DFT results

## MnPbLi2Cl6 (R-3)
BEEF-vdW results
formation energy per atom: -1.56 eV/atom

## Sn2In3Sr3GeH3 (R3)
DFT-PBEsol results
bulk modulus: 42 GPa

## (010)-oriented imiterite HgAg2S2 surface, d_slab = 11.8 Å
DFT-r2SCAN results
valence band maximum below the vacuum level: 5.57 eV

## Al2Ta3Zr3C4 (P3m1), neutral C vacancy (V_C) (site 4 of 4), 36-site supercell, all Δμ = 0 relative to the elemental phases
DFT-PBEsol results
defect formation enthalpy ΔH_f: 2.49 eV

## LuYO3 (Pnma)
DFT-PBEsol results
median optical transition energy: 8.310 eV

## (110)-oriented Ag2CaSr surface (P4/mmm), d_slab = 5.3 Å
DFT-HSE06 results
work function φ: 2.45 eV

## HfTiGe2O8 (Cm), F substituting for O (site 4 of 8), 1 in 24
LDA+U results
net magnetic moment of the simulation cell (spin only): 1 μ_B
highest spin magnetic moment among all atomic sites: 0.882 μ_B

## NiIr2Zr (P4/mmm), Ni-site Ag (Ag_Ni), sublattice concentration 1/8
DFT (LDA) results
remark: doubtful: it includes the strain energy of another functional's geometry
substitutional energy: 0.98 eV

## Y4RuNi3 (P4/mmm), (110) surface, 4.7 Å film
SOGGA results
calculated band gap: 0.00 eV

## diamond cubic Sn, substitutional Be dopant (Be_Sn), sublattice concentration 1/32
DFT-r2SCAN results
unit-cell parameter a: 6.499 Å
avg. dopant–NN distance (4 neighbors): 2.462 Å
ΔV_atom/V_atom: -3.098 %

## Mo3B2 (P4/mbm), Mo-site Cr (Cr_Mo) (12-fold site), sublattice concentration 1/18
BEEF-vdW results
substitutional energy: -0.20 eV

## AlGa7Sb8 (R3m)
GAM results
calculated largest spacing between adjacent energy levels near the Fermi level: 0.235 eV
calculated E_LUMO − E_HOMO: 0.235 eV